DFT results

According to r²SCAN+rVV10, DyCdInCl₆ (P-31c) has a Cl 3p electron count per atom (filled states) of 5.5 and a band center ε_3p − E_VBM of occupied Cl states of -2.79 eV. At the DFT-r2SCAN level, Ti₂RuB₂ (P4/mbm) shows a bare conduction-electron plasma energy Ep of 2.21 eV, a minimum unscreened ħω_p over polarizations of 1.88 eV, a lowest plasmon excitation energy of 11.93 eV, a solar absorptance of an opaque sample of 43 %, a daylight transmittance of a 10 nm film of 17 % and a hyperbolic bandwidth of 0.00 eV. At the r²SCAN+rVV10 level, rocksalt LaAs (Fm-3m) shows a reflectance at 450 nm of 32 %, a reflectance at 550 nm of 31 %, a reflectance at 633 nm of 34 % and a reflectance at 650 nm of 35 %. According to r²SCAN+rVV10, C₁₃H₁₈N₂O₅ (P2₁) has an average Bader charge of C of 0.45 e, an average Bader charge of H of 0.15 e, an average Bader charge of O of -1.19 e and an average Bader charge of N of -1.31 e. At the r²SCAN shifted to the HSE06 gap level, LiCuMgS₂ (Pccm) shows a direct-transition absorption onset at α = 1 × 10⁴ cm⁻¹ of 3.65 eV, a theoretical blueshift of the absorption onset from the bandgap of 0.45 eV, a direct-transition absorption onset at α = 10 × 10⁴ cm⁻¹ of 4.41 eV, an absorption coefficient at 589 nm from direct transitions of 0.00 per μm and an ideal PCE at 0.5 μm absorber thickness (direct transitions only) of 0.8 %. According to r²SCAN+rVV10, BaCu3Te3 (P63/m) has a hyperbolic bandwidth of 0.00 eV and a ⟨ε2^inter⟩ (800–2500 nm) of 7.0. At the r²SCAN+rVV10 level, Ba₃O₂Br₂ (C2/m) shows a convex hull distance ΔE_hull of 34 meV atom⁻¹, a cohesive energy Ec of 4.93 eV/atom and a mass per unit volume of 4.84 g cm⁻³. At the DFT-r2SCAN level, eta-TiNi3 (P63/mmc) shows a CIE L* of 86, a CIELAB a* of -1, a b* of -1 and a CIELAB chroma C* of 2. At the DFT-r2SCAN level, CeRhSi₂ (Cmcm) shows an intraband plasma frequency of 2.82 eV, a √⟨v_F²⟩ of 2.56 ×10⁵ m/s, a ρ0 × λ of 19.0 ×10⁻¹⁶ Ω m², a lowest Drude plasma frequency of 1.58 eV, a max. plasma freq. of 3.40 eV and a ρ0λ along the best axis of 13.9 ×10⁻¹⁶ Ω m². According to DFT-r2SCAN, MgCo₂S₄ (Fd-3m) has a theoretical Eg^dir of 1.31 eV. According to DFT-r2SCAN, Na₃Cu₂SbO₆ (C2/m) has a minimum antimony–oxygen bond distance d_min of 1.98 Å, a minimum copper–oxygen bond distance d_min of 2.00 Å and a minimum sodium–oxygen bond distance d_min of 2.32 Å. At the DFT-HSE06 level, BaMg₂Bi₂ (P-3m1) shows a theoretical bandgap energy of 1.12 eV. According to r²SCAN+rVV10, C₇H₅N₅ (P2₁/m) has a hole mass 4° off the bc-plane normal of 1.9 m₀, a b-axis hole mass mh,b of 2.5 m₀ and a hole effective mass mh* at 4° from [001] of 5.9 m₀. At the DFT-r2SCAN level, the 119Sn Mössbauer resonance in In₂Sn₄Bi (Cmmm) shows an average isomer shift relative to CaSnO₃ or SnO₂ of 2.87 mm/s. At the r²SCAN + SOC level, RbInH₂ (Pnma) shows a valence-band spin splitting of 0.00 meV, a valence-band spin-splitting strength αv of 0.00 eV Å, a CB spin splitting of 0.00 meV and a linear spin-splitting coefficient of the conduction band of 0.00 eV Å. According to DFT-r2SCAN, Li₄Dy₃YS₈ (R-3m) has an electron effective mass of 0.49 m₀.